| crystal | system | theory | remark | Hf 4f7/2 core ionization energy (relative to the vacuum level of the surface with no adsorbate, calibrated using one experimental peak) [eV] |
|---|---|---|---|---|
| surface-hydroxylated m-HfO₂(001) (7.6 OH_br/nm²) | surface Hf atom (bonded to 6 O, and to F of the adsorbate; 1.1 Å below the adsorbate-free surface's top heavy atom) beside reacted ClF3 (split into ClF2 (on Hf and O) and F (on Hf)), coverage 0.95 per nm² | r2SCAN ΔSCF on r2SCAN+rVV10 geometries | its lab check passed, but had no case like this; its calibration, in a metal, may not carry over; other products may be lower; less sure for a transition metal in a compound | 22.06 |